## barium hexafluoroantimonate (BaSb2F12) (space group P-1, No. 2)
r2SCAN+rVV10 results
calculated monolayer band gap: 6.16 eV
calculated smallest direct gap of the isolated layer: 6.20 eV
calculated monolayer bandgap with SOC: 6.17 eV

## FeMgMn5O12 (space group P1, No. 1)
HSE06 results
calculated monolayer band gap: 2.53 eV

## IMgSbSr (space group R-3m, No. 166)
HSE06 results
calculated monolayer band gap: 2.07 eV

## BiGdI2O2 (space group P4mm, No. 99)
HSE06 results
calculated monolayer band gap: 2.66 eV

## As2HO6P (space group P21/c, No. 14)
HSE06 results
calculated monolayer band gap: 6.02 eV

## Ba3N3Si (space group Cmce, No. 64)
r2SCAN+rVV10 results
calculated monolayer band gap: 0.00 eV

## RhIrBr6 (space group C2)
r2SCAN+rVV10 results
calculated monolayer band gap: 1.68 eV
calculated smallest direct gap of the isolated layer: 1.72 eV
calculated monolayer bandgap with SOC: 1.52 eV

## AlBiGa2Se6 (space group C2/c, No. 15)
HSE06 results
calculated monolayer band gap: 2.35 eV

## NiPd2Te6 (space group P-31m)
HSE06 results
calculated monolayer band gap: 0.24 eV

## C4H6ClN3Zn (space group P21/c)
r2SCAN+rVV10 results
calculated monolayer band gap: 5.05 eV

## ordered InSe0.25S0.75 (space group Pmn21, No. 31)
r2SCAN+rVV10 results
calculated monolayer band gap: 1.75 eV

## C11H9CeN2O7 (space group P-1)
HSE06 results
calculated monolayer band gap: 3.18 eV

## AgCl6Pa (space group C2/m, No. 12)
HSE06 results
calculated monolayer band gap: 3.08 eV

## Cl6Na2Os (space group R-3, No. 148)
r2SCAN+rVV10 results
calculated monolayer band gap: 0.55 eV
calculated monolayer bandgap with SOC: 0.56 eV

## Bi2Pb2S3Se2 (space group P-3m1, No. 164)
HSE06 results
calculated monolayer band gap: 1.27 eV

## Br8CaHg3 (space group R-3m, No. 166)
r2SCAN+rVV10 results
calculated monolayer band gap: 2.60 eV
calculated monolayer bandgap with SOC: 2.49 eV